DFT results

When the reaction Zn(OCH3)2* + 2 H* (on O) → Zn vacancy holding 2 H + Zn(OCH3)2(g) at a top Zn atom (originally bonded to 3 O) on clean w-ZnO(10-10) (lateral cell area of 1.34 nm²) is calculated with RPBE//r²SCAN+rVV10 (remark: not checked against measurements), the etch product desorption energy is 1.78 eV.
When the reaction Al(Me2amd)3* + 3 H* (on O) → Al vacancy holding 3 H + Al(Me2amd)3(g) (Me2amd = N,N'-dimethylacetamidinate) at a top Al atom (originally bonded to 3 O) on bare amorphous Al2O3 (1.11 nm² cell) is calculated with rev-vdW-DF2//r²SCAN+rVV10 (remark: not checked against measurements; a state may be metastable; crowded by its periodic images; one patch of a glass that a learned potential made), the etch product desorption energy is 2.69 eV.
We ran rev-vdW-DF2//r²SCAN+rVV10 on the reaction ZrBr3* + F* → Zr vacancy + ZrFBr3(g) at a top Zr atom (originally bonded to already come out onto the surface, 6.4 Å from its site, and has 6 F) on m-ZrO2(-111) fluorinated to 18.0 F per nm² (reconstructed surface, 1.33 nm² cell) (remark: not checked against measurements; a state may be metastable; the surface has many rebuilt forms, and lower ones may exist; the surface is metastable, as it has a lower form) and found that its etch product desorption energy is 1.88 eV.
When the reaction HfH4* → Hf vacancy + HfH4(g) at a top Hf atom (originally bonded to 4 O and 3 Cl) on Cl-covered monoclinic HfO2(-111), 9.2 Cl atoms/nm² (lateral cell area of 1.31 nm²) is calculated with HSE06-D3(BJ)//r²SCAN+rVV10 (remark: not checked against measurements; includes the strain of a crowded layer; may include a rearrangement of the surface), the etch product desorption energy is 6.23 eV.
When the reaction Al(SCH3)2* + F* → Al vacancy + AlF(SCH3)2(g) at a top Al atom (originally bonded to 5 F) on α-AlF3(01-12), 5c site (lateral cell area of 1.92 nm²) is calculated with ωB97M-V//r²SCAN+rVV10 (remark: not checked against measurements; a state may be metastable), the etch product desorption energy is 5.17 eV.
We ran RPBE//r²SCAN+rVV10 on the reaction Zr(hfac)4* → Zr(hfac)4(g) at the added Zr atom (originally bonded to 6 F) on β-ZrF4(100) with one added ZrF4 unit (lateral cell area of 1.54 nm²) (remark: not checked against measurements; a state may be metastable; crowded by its periodic images) and found that its etch product desorption energy is -2.95 eV.
When the reaction InCl3(py)* + 3 H* (on O) → In vacancy holding 3 H + InCl3(py)(g) (py = pyridine) at a top In atom (originally bonded to 5 O) on clean In2O3(111), bixbyite (D5_3) structure (lateral cell area of 1.78 nm²) is calculated with RPBE//r²SCAN+rVV10 (remark: not checked against measurements; a state may be metastable; the last uptake includes an O atom's return to its site), the etch product desorption energy is 0.48 eV.
When the reaction Cu(tfac)2* → Cu(tfac)2(g) (tfac = trifluoroacetylacetonate) at the added Cu atom (originally bonded to 3 Cu) on adatom-bearing Cu(111) (lateral cell area of 1.37 nm²) is calculated with r²SCAN+rVV10 (remark: not checked against measurements; a state may be metastable; crowded by its periodic images), the etch product desorption energy is 1.88 eV.
We ran HSE06-D3(BJ)//r²SCAN+rVV10 on the reaction Zr(PMe3)* + 4 F* → ZrF4(PMe3)(g) at the added Zr atom (originally bonded to 6 F) on β-ZrF4(100) with one added ZrF4 unit (lateral cell area of 1.54 nm²) (remark: not checked against measurements; a state may be metastable) and found that its etch product desorption energy is 2.25 eV.
We ran RPBE//r²SCAN+rVV10 on the reaction Zn(HCOO)2* → Zn vacancy + Zn(HCOO)2(g) at a top Zn atom (originally bonded to 5 F) on ZnF2 (110) (lateral cell area of 1.65 nm²) (remark: not checked against measurements; a state may be metastable) and found that its etch product desorption energy is 1.12 eV.
We ran HSE06-D3(BJ)//r²SCAN+rVV10 on the reaction Ni(NMe3)* + 2 Cl* → Ni vacancy + NiCl2(NMe3)(g) at a top Ni atom (originally bonded to 5 Cl) on NiCl2 (10-14) (lateral cell area of 1.44 nm²) (remark: not checked against measurements) and found that its etch product desorption energy is 3.08 eV.
We ran r²SCAN+rVV10 on the reaction Ga(C2H5)* + 2 F* → Ga vacancy + GaF2(C2H5)(g) at a top Ga atom (originally bonded to 3 F and 2 O) on fluorinated β-Ga2O3(010), with 11.6 F per nm² (1.37 nm² cell) (remark: not checked against measurements; the surface is metastable, as it has a lower form) and found that its etch product desorption energy is 4.52 eV.